{"formula": "tetragonal Ag2Cr", "sg": "I4/mmm", "xc": "DFT (PBEsol)", "magnetization M [μB per atom]": 0.00}